## orthorhombic BaGaF₅ (P2₁2₁2₁, orthorhombic)
DFT (r2SCAN) results
shear modulus: 26 GPa
Young's modulus: 66 GPa

## triclinic Cu₃MgV₄O₁₄ (P1, triclinic)
r2SCAN+U results
remark: the magnetic order is undecided
net moment: 0.05 μB/atom